Crystal & Space group & Case & Theory & Remark & Top optical phonon [cm⁻¹] \\
\hline
tetragonal Sc-Zn-Al compound Sc$_2$ZnAl & P4/mmm & +2% biaxial strain in the (110) plane & r²SCAN & without LO-TO splitting & 271 \\